When Ga4TeSeS2 (Cm) is calculated with r2SCAN+rVV10 (remark: doubtful: it includes the strain energy of another functional's geometry), the ΔEf is -0.63 eV atom⁻¹.
We ran HSE06 hybrid DFT on scandium antimonide (Sc2Sb) (P4/nmm) (remark: doubtful: it includes the strain energy of another functional's geometry) and found that its ΔEf is -0.91 eV atom⁻¹.
We ran MACE-MPA-0+D3(BJ) (machine-learned potential) on Li4H16As3PC4O12 (P1) and found that its ΔEf is -1.16 eV atom⁻¹.
When MnNi3Se4 (P-43m) is calculated with DFT (PBEsol), the ΔEf is -0.37 eV atom⁻¹.
We ran PET-OMat-S (machine-learned potential) on Mg6TeSe5 (C2/m) and found that its ΔEf is -1.15 eV atom⁻¹.
We ran DFT (PBEsol) on La2SSe2 (Cmcm) and found that its ΔEf is -2.07 eV atom⁻¹.
We ran HSE06 hybrid DFT on MoAl5 intermetallic (R32) and found that its ΔEf is -0.27 eV atom⁻¹.
We ran r2SCAN+rVV10 on HgGeTe (P3m1) and found that its ΔEf is 0.03 eV atom⁻¹.
When Hf2Ta3Nb3C8 (C2/m) is calculated with PET-OMat-S (machine-learned potential), the ΔEf is -0.71 eV atom⁻¹.
We ran HSE06 hybrid DFT on MgYPd5P2 (P4/mmm) (remark: doubtful: it includes the strain energy of another functional's geometry) and found that its ΔEf is -1.05 eV atom⁻¹.
We ran DFT (PBEsol) on zinc tantalum oxide (Zn3Ta2O8) (C2/c) and found that its ΔEf is -2.24 eV atom⁻¹.
When WGe2 (tungsten digermanide) (P6222) is calculated with SCAN, the ΔEf is 0.17 eV atom⁻¹.
We ran r2SCAN-L on ordered HgSn2Te0.5S0.5Se2 (Cmmm) (remark: doubtful: it includes the strain energy of another functional's geometry) and found that its ΔEf is -0.28 eV atom⁻¹.
We ran DFT (PBEsol) on RbLi2AsCl6 (R-3) and found that its ΔEf is -1.47 eV atom⁻¹.
When Ba2Mg2BiSbH2 (P21/m) is calculated with DFT (PBEsol), the ΔEf is -0.71 eV atom⁻¹.
We ran DFT (PBEsol) on HfZr2Cu intermetallic (P4/mmm) and found that its ΔEf is -0.10 eV atom⁻¹.
We ran DFT (PBEsol) on ordered Mg0.4Zn0.6S0.6Te0.4 (R3m) and found that its ΔEf is -0.84 eV atom⁻¹.
We ran optB88-vdW on barium palladium germanide (BaPd2Ge) (R-3m) (remark: doubtful: it includes the strain energy of another functional's geometry) and found that its ΔEf is -0.68 eV atom⁻¹.
When Y4SnC2Bi (P-6m2) is calculated with r2SCAN meta-GGA, the ΔEf is -0.75 eV atom⁻¹.
When Sb2SSeTe (Pm) is calculated with PET-OMat-S+D3(BJ) (machine-learned potential), the ΔEf is -0.26 eV atom⁻¹.
We ran r2SCAN meta-GGA on IrRhZnAl intermetallic (P-43m) and found that its ΔEf is -0.77 eV atom⁻¹.
We ran MACE-MPA-0+D3(BJ) (machine-learned potential) on a sheet of Sn2ZnO3 (Pmmn) (1 layer) and found that its ΔEf is -1.28 eV atom⁻¹.
When ordered Hg0.4Zn0.6Te (R3m) is calculated with DFT-LDA (remark: doubtful: it includes the strain energy of another functional's geometry), the ΔEf is -0.14 eV atom⁻¹.
We ran r2SCAN meta-GGA on aluminum gallium carbide (Al3GaC3) (Pm) and found that its ΔEf is -0.10 eV atom⁻¹.
When TaW2 intermetallic (P63/mmc) is calculated with r2SCAN+SOC, the ΔEf is 0.08 eV atom⁻¹.
When Ta2Rh3 intermetallic (Fdd2) is calculated with HSE06 hybrid DFT (remark: doubtful: it includes the strain energy of another functional's geometry), the ΔEf is -0.66 eV atom⁻¹.
When Mg2Cd3S4Te (R3m) is calculated with HSE06 hybrid DFT, the ΔEf is -0.96 eV atom⁻¹.
When ordered Cd0.4Hg0.4Zn0.2S (Cm) is calculated with PET-OMAD-S (machine-learned potential), the ΔEf is -0.48 eV atom⁻¹.
When BaPtPdIn2 intermetallic (P4/nmm) is calculated with WC (remark: doubtful: it includes the strain energy of another functional's geometry), the ΔEf is -0.65 eV atom⁻¹.
We ran HSE06 hybrid DFT on Ba3Sr2Ca intermetallic (Cmmm) (remark: doubtful: it includes the strain energy of another functional's geometry) and found that its ΔEf is 0.03 eV atom⁻¹.
We ran DFT (PBEsol) on W6Mo intermetallic (C2/m) and found that its ΔEf is 0.00 eV atom⁻¹.
We ran MS0 on ordered ScZrFeSi1.5Ge0.5 (Cm) (remark: doubtful: it includes the strain energy of another functional's geometry) and found that its ΔEf is -0.67 eV atom⁻¹.